Computed values

Q: What does r2SCAN meta-GGA give for the (105) surface of Sc4HfN5 [Immm]?
A: The surface energy is 1.5 J/m².

Task: estimate the r2SCAN+rVV10 result for orthorhombic NaSi₃As₃ [Pbam, orthorhombic] (temperature: 300).
Answer: lattice thermal conductivity along c at 300 K by the Boltzmann equation in r2SCAN 4.64 W/(m K)

Q: What does r2SCAN meta-GGA give for hexagonal V₃P₂S [P6₃/mmc, hexagonal]?
A: The volume is 14 Å³ per atom.

Task: estimate the linear response in r2SCAN result for Nd3Th [R-3m].
Answer: electron-phonon coupling λ 1.11

Q: What does strained cells' levels (r2SCAN, without spin-orbit coupling) give for sulvanite NbCu₃Te₄ [P-43m, cubic] (temperature: 600, bands: hse06, carriers: electrons, doping: 19)?
A: The electrons' deformation potential is 1.9 eV.

Task: estimate the r2SCAN meta-GGA result for cubic Mo₂MgO₇ [Pa-3, cubic].
Answer: bulk modulus 30 GPa

Q: What does r2SCAN meta-GGA give for trigonal Nb₂HfScN₄ [P-3m1, trigonal]?
A: The net moment is 0.0 μB per atom.

Q: What does HSE06 hybrid DFT give for monoclinic V₃TlO₈ [P2₁/m, monoclinic]?
A: The calculated band gap is 3.1 eV.

Q: What does r2SCAN+rVV10 give for hexagonal Mo₃W₃Rb₂Te₃Se₃ [P-6, hexagonal]?
A: The energy of formation is -0.6 eV per atom.

Task: estimate the r2SCAN+U result for orthorhombic Mo₂ZnO₄ [Pnma, orthorhombic].
Answer: net moment 0.0 μB per atom

Task: estimate the HSE06 hybrid DFT result for tetragonal BeB₂S₄ [I-42m, tetragonal].
Answer: calculated least direct gap 2.67 eV

Task: estimate the linear response in r2SCAN result for tetragonal Nb₂TiSe [P4/nmm, tetragonal] (spin-orbit: if heavy).
Answer: electron-phonon coupling λ 0.62

Q: What does r2SCAN meta-GGA give for rhombohedral In₄Rh₃Ru [R3, rhombohedral]?
A: The resistivity at 300 K of a square wire 8 nm wide in r2SCAN, with any correction for spin-orbit coupling is 67.4 μΩ cm, the Drude lifetime of the electrons at 300 K is 12.1 fs, the phonon-limited resistivity at 77 K by Ziman's formula in r2SCAN, with any correction for spin-orbit coupling is 10.10 μΩ cm, the plasma energy in r2SCAN is 2.79 eV, the rise of the phonon-limited resistivity with temperature at 300 K in r2SCAN, with any correction for spin-orbit coupling is 0.349 % per K and the ratio of the highest to the lowest resistivity by direction in r2SCAN, with any correction for spin-orbit coupling is 1.32.

Task: estimate the r2SCAN meta-GGA result for a rhombohedral BiCu₃La₃As₃(12-32) slab [R3c, rhombohedral] (remark: may be polar).
Answer: surface energy 0.9 J/m²

Q: What does r2SCAN+rVV10 give for hexagonal Ga₃InS₄ [P6₃/mmc, hexagonal]?
A: The calculated band gap is 1.8 eV.

Q: What does r2SCAN meta-GGA give for hexagonal AlScO₃ [P6₃/mmc, hexagonal]?
A: The electronic permittivity by r2SCAN is 3.76.

Task: estimate the r2SCAN+D4 result for orthorhombic PNS [P2₁2₁2₁, orthorhombic].
Answer: density 2.57 g/cm³ and energy above competing phases 115 meV/atom

Q: What does r2SCAN+U give for monoclinic Hg₃CuO₄ [C2/c, monoclinic] (temperature: 300)?
A: The share of the heat-carrying phonons' scattering that is by four-phonon collisions at 300 K by the Boltzmann equation in r2SCAN+U is 15.0 % and the free path beyond which half of the heat is carried at 300 K by the Boltzmann equation in r2SCAN+U is 8.0 nm.

Q: What does r2SCAN meta-GGA give for rhombohedral AuLi₅B₆C₆ [R-3m, rhombohedral]?
A: The calculated band gap is 0.0 eV.

Task: estimate the r2SCAN meta-GGA result for orthorhombic WBa₂O₅ [Pnma, orthorhombic].
Answer: lattice thermal conductivity in its best direction at 300 K by the Boltzmann equation in r2SCAN 2.27 W/(m K)

Q: What does r2SCAN meta-GGA give for TlTaO3 [C2/m]?
A: The energy of formation is -2.5 eV per atom.

Q: What does r2SCAN+rVV10 with independent particles and HSE06's gap, at long wavelengths give for tetragonal Ga₂CsSbTe₂ [P-4m2, tetragonal]?
A: The long-wave birefringence by independent particles is 0.081 and the long-wave refractive index by independent particles is 2.89.

Q: What does r2SCAN meta-GGA give for orthorhombic FeSc₃ [Cmcm, orthorhombic]?
A: The density is 3.81 g/cm³, the energy above competing phases is 80 meV/atom, the cohesive energy is 4.17 eV/atom and the states at Fermi level is 0.74 per eV per atom.

Task: estimate the r2SCAN+rVV10 result for tetragonal Cr₂CdTe₃ [I-4m2, tetragonal].
Answer: largest atomic moment 3.70 μB, magnetisation 0.49 T, size of the spin polarisation at Fermi level 100 % and lead of parallel spins over the best other order 20 meV per magnetic atom